{"formula": "monoclinic CdZnCs4Sb2H2", "sg": "#6", "xc": "AM05", "excess enthalpy over a mechanical mixture of P21/m Cs2CdSbH and P21/m Cs2ZnSbH [meV/atom]": 3.689}